Calculated properties

Within PBEsol, CaPb2Zr3O9 in Amm2 (+1% uniaxial strain along [010]) is found to have an a-axis length of 12.27 Å, a cell length b of 5.876 Å, a c of 5.973 Å, a crystallographic density Dx of 6.725 g/cm³, a mean nearest-neighbour (NN) spacing of 2.083 Å and a shortest Pb–neighbor distance in the first coordination shell of 2.330 Å.